Simulation summary

Formula, Space group, Case, Method, Remark, Result
B2CaRu3, P6/mmm, -, DFT-PBEsol, -, ρλ perpendicular to the c-axis 10.79 10⁻¹⁶ Ω m²; c-axis resistivity scaling figure of merit (ρ0λ) 4.436 10⁻¹⁶ Ω m²; Poisson's ratio (Hill) 0.341; longitudinal sound speed in the polycrystalline material 6.403 km s⁻¹; transverse acoustic velocity vT in polycrystalline form 3.145 km s⁻¹; ΘD (elastic) 448.4 K
BaCu2P2, I4/mmm, -, DFT-PBEsol, -, ρλ perpendicular to the c-axis 11.55 10⁻¹⁶ Ω m²; c-axis resistivity scaling figure of merit (ρ0λ) 18.67 10⁻¹⁶ Ω m²; Poisson's ratio (Hill) 0.273; longitudinal sound speed in the polycrystalline material 4.680 km s⁻¹; transverse acoustic velocity vT in polycrystalline form 2.617 km s⁻¹; ΘD (elastic) 328.6 K
Ti2InGa, P4/mmm, on the lattice of Ti2InAl, DFT-PBEsol, -, ρλ perpendicular to the c-axis 8.542 10⁻¹⁶ Ω m²; c-axis resistivity scaling figure of merit (ρ0λ) 39.49 10⁻¹⁶ Ω m²
NbTi2Zn3, P4/mmm, -, DFT-PBEsol, -, ρλ perpendicular to the c-axis 6.972 10⁻¹⁶ Ω m²; c-axis resistivity scaling figure of merit (ρ0λ) 22.01 10⁻¹⁶ Ω m²; Poisson's ratio (Hill) 0.321
AgScSi, P-6m2, -, DFT (r2SCAN), -, ρλ perpendicular to the c-axis 17.60 10⁻¹⁶ Ω m²; c-axis resistivity scaling figure of merit (ρ0λ) 9.845 10⁻¹⁶ Ω m²
PtZn2, I4/mmm, -, DFT (r2SCAN), -, ρλ perpendicular to the c-axis 10.69 10⁻¹⁶ Ω m²; c-axis resistivity scaling figure of merit (ρ0λ) 7.540 10⁻¹⁶ Ω m²
CSi3, P3m1, at 20 GPa, DFT (r2SCAN), doubtful: the cell's symmetry or starting geometry may have kept it from a lower structure, ρλ perpendicular to the c-axis 7.572 10⁻¹⁶ Ω m²; c-axis resistivity scaling figure of merit (ρ0λ) 9.462 10⁻¹⁶ Ω m²
Ge2NiTa, P4/mmm, -, DFT (r2SCAN), -, ρλ perpendicular to the c-axis 6.170 10⁻¹⁶ Ω m²; c-axis resistivity scaling figure of merit (ρ0λ) 20.69 10⁻¹⁶ Ω m²
hcp Zn, P6_3/mmc, started as Cmcm, DFT (LDA), -, ρλ perpendicular to the c-axis 9.959 10⁻¹⁶ Ω m²; c-axis resistivity scaling figure of merit (ρ0λ) 7.739 10⁻¹⁶ Ω m²
RuRh, P4/nmm, -, DFT (r2SCAN), -, ρλ perpendicular to the c-axis 3.702 10⁻¹⁶ Ω m²; c-axis resistivity scaling figure of merit (ρ0λ) 5.182 10⁻¹⁶ Ω m²
Ba2CuAg, R3m, -, DFT (r2SCAN), -, ρλ perpendicular to the c-axis 38.33 10⁻¹⁶ Ω m²; c-axis resistivity scaling figure of merit (ρ0λ) 33.87 10⁻¹⁶ Ω m²
ScZr2, I4/mmm, -, DFT-PBEsol, -, ρλ perpendicular to the c-axis 8.561 10⁻¹⁶ Ω m²; c-axis resistivity scaling figure of merit (ρ0λ) 12.59 10⁻¹⁶ Ω m²; Poisson's ratio (Hill) 0.344; longitudinal sound speed in the polycrystalline material 4.560 km s⁻¹; transverse acoustic velocity vT in polycrystalline form 2.226 km s⁻¹; ΘD (elastic) 263.8 K